Computed values

- amorphous SiO2 with 4.1 OH per nm², reaction [C5H9O2]* + Hf(NMe2)4 → NMe2* + [C5H9O2]Hf(NMe2)3 (Hf(NMe2)4 = tetrakis(dimethylamido)hafnium) at a full inhibitor layer of pivalic acid (bound by tBuCOOH + OH* → C5H9O2* + H2O; 2.8 per nm²), 1.45 nm² cell: r2SCAN+rVV10 (remark: an unconfirmed saddle; one patch of a glass that a learned potential made; the slab has a lower form) Bader charge of the reacting Si atom at the transition state 3.31 e, Bader charge of the reacting O atom at the transition state -1.44 e, Bader charge of the reacting Hf atom at the transition state 2.52 e, Bader charge of the reacting N atom at the transition state -1.22 e